Calculations on a Si atom (in C3H9Si; bonded to 3 C, and to O of the surface) of the adsorbed product of the step SiMe3(NMe2) → SiMe3* + NMe2* on bare monoclinic HfO2(-111) (coverage 0.76 per nm²) with PBEsol ΔSCF on r2SCAN+rVV10 geometries (remark: not checked against measurements; the product may have lower forms) yield a core-level Si 2p3/2 binding-energy shift (relative to Si bonded to N and 3 C in gaseous SiMe3(NMe2)) of 0.15 eV.

Calculations on a Zn atom (bonded to 4 O at 1.92 to 2.09 Å) in a-InGaZnO₄ (cooling rate 3 K/ps) (non-defective cell, melt-quench realization 4) with HSE06 on r2SCAN geometries (remark: such values missed their lab check; a learned potential made the glass) yield a quadrupole coupling C_Q of ⁶⁷Zn of -26.0 MHz.

With r2SCAN, we obtain for Mo self-diffusion along the Σ13 (510)[001] symmetric tilt grain boundary in bcc Mo (remark: this method missed its lab check) an activation energy including any defect formation (along [001]) of 1.92 eV.

With HSE06 ΔSCF on r2SCAN+rVV10 geometries, we obtain for a C atom (bonded to 3 H and N; one of 2 alike) of intact adsorbed HNMe2 on clean (10-10) surface of AlN (surface concentration Γ = 1.08 nm⁻²) (remark: its lab check passed, but had no case like this) a core-level C 1s binding energy (from the vacuum level of the adsorbate-free surface, calibrated to one measured line) of 291.50 eV.

Calculations on the reaction SiH4(g) + Cl* → H* + SiH3Cl(g) (exchange with a surface group; the two bonds swap partners) at a surface Si atom that is rebonded to a step on Cl-covered Si(001)-2×1 with rebonded SB steps (4.73 nm² cell) with transition-state theory on r2SCAN+rVV10 (remark: not checked against measurements) yield a log10 of the rate of crossing the barrier in s⁻¹ (from the gas at 1 Torr, per free site, 400 °C) of -7.8, a log10 of the rate of crossing the barrier in s⁻¹ (from the gas at 1 Torr, per free site, 600 °C) of -5.2, a log10 of the rate of crossing the barrier in s⁻¹ (from the gas at 1 Torr, per free site, 800 °C) of -3.6, a log10 of the rate of crossing the barrier in s⁻¹ (from the gas at 1 Torr, per free site, 1000 °C) of -2.4 and a log10 of the rate constant of crossing the barrier in s⁻¹ (from the adsorbed state, 400 °C) of -0.2.

Calculations on the reaction OH* + BuSH → SBu* + H2O (BuSH = butanethiol) on amorphous SiO₂ surface bearing 4.1 OH groups per nm² (simulation cell cross-section 1.45 nm²) with HSE06-D3(BJ)//r2SCAN+rVV10 (remark: r2SCAN+rVV10 missed its lab check on barriers; one patch of a glass that a learned potential made; the slab has a lower form) yield an activation barrier (from the adsorbed state) of 1.64 eV and a transition-state energy (relative to the separated reactants) of 0.61 eV.

With optB88-vdW//rev-vdW-DF2, we obtain for *CH₃CHCH → *CH₂CHCH + *H on RuAl(100) (Al-terminated) (remark: the same calculation in rev-vdW-DF2 missed its lab check) an activation barrier from the adsorbed reactant of 1.46 eV.

Calculations on polar orthorhombic (Pca21) ZrO2 with Al on 12.5% of the cation sites and Nb on 12.5% of the cation sites (stress-free, one quasi-random Zr24Al4Nb4O64 cell) with r2SCAN+rVV10 yield a density of 5.756 g/cm³ and an effective polar phonon frequency of 291 cm-1.

With HSE06-D3(BJ)//r2SCAN+rVV10 with a CCSD(T) cluster correction, we obtain for the reaction CH3* + H* → CH4(g) (recombinative desorption) at the two atoms of the upper terrace's last dimer (Ge-CH3 and Ge-H) on otherwise H-covered Si(001)-2×1 with rebonded SB steps (4.73 nm² cell) (remark: r2SCAN+rVV10 missed its lab check on barriers) an activation barrier of 2.62 eV and a reverse barrier (from the adsorbed products) of 1.68 eV.

Calculations on the point defect Auᵢ in corundum (Al₂O₃) (μ_tot(q = +3) = 0 μB, μ_tot(q = +2) = 1 μB, q = +2 in a metastable atomic configuration) with HSE06 (remark: the same atoms are lower as another defect; such values missed their lab check) yield a relaxation energy (charge +3, from the geometry of charge +2) of 1.12 eV, a Huang Rhys factor (charge +3, from the geometry of charge +2) of 24, an effective phonon energy (charge +3, along the +3/+2 configuration coordinate) of 36 meV, a relaxation energy (charge +2, from the geometry of charge +3) of 1.27 eV, a Huang Rhys factor (charge +2, from the geometry of charge +3) of 26 and an effective phonon energy (charge +2, along the +3/+2 configuration coordinate) of 40 meV.

Calculations on the decomposition of adsorbed HCl to Cl and H adatoms on Si-terminated tetragonal-phase MoSi₂(112) already carrying 9.7 F adatoms per square nanometer (cell cross-section 1.24 nm^2) with harmonic transition-state theory on optB88-vdW//rev-vdW-DF2 (remark: the same calculation in rev-vdW-DF2 missed its lab check on clean surfaces' barriers; the surface itself rearranges; may include a further rebuilding of the surface) yield a log10 of the forward rate constant in s⁻¹ (200 °C) of 6.0, a log10 of the forward rate constant in s⁻¹ (300 °C) of 7.0 and a log10 of the forward rate constant in s⁻¹ (400 °C) of 7.7.

With r2SCAN with spin–orbit coupling + Boltzmann transport with a constant mean free path, we obtain for Pd₂Be (I4/mmm) (r2SCAN lattice parameters and atomic positions) (remark: the same calculation in r2SCAN missed its lab check; a component's sign depends on the scattering that is assumed) an ordinary weak-field Hall coefficient at 295 K (negative if electron-like) (field along a) of -0.808 ×10⁻¹⁰ m³/C, an ordinary weak-field Hall coefficient at 295 K (negative if electron-like) (field along c) of 0.731 ×10⁻¹⁰ m³/C and an ordinary weak-field Hall coefficient at 295 K (negative if electron-like) (averaged over directions) of -0.295 ×10⁻¹⁰ m³/C.

Calculations on the point defect Co_B in zinc blende BAs with DD-RSH-CAM (remark: this method missed its lab check on levels) yield an emission width at 300 K (electron capture at charge 0) of 0.23 eV.

With ωB97M-V//ωB97X-D3(BJ), we obtain for gaseous Mn(EtCp)2 (name: bis(ethylcyclopentadienyl)manganese) (remark: not checked against measurements; a ground state's spin is unsure) a vertical electron affinity of 0.15 eV.

Calculations on H⁻ production by DEA to gas-phase BH₃(PH₃) with BH₂(PH₃) as the neutral fragment with B2GP-PLYP-D3(BJ)//ωB97X-D3(BJ) (remark: not checked against measurements) yield a thermochemical threshold energy at 0 K of 3.33 eV.

With PBEsol on rescaled r2SCAN geometries, we obtain for the point defect Nᵢ in Zr (P6₃/mmc) (lowest-energy site, N coordinated by 6 Zr, N from NH₃ with H₂ released) (remark: the same calculation in r2SCAN missed its lab check on heats of solution) a solution energy (without zero-point energy) of -2.82 eV and a solution energy (with zero-point energy from r2SCAN) of -3.24 eV.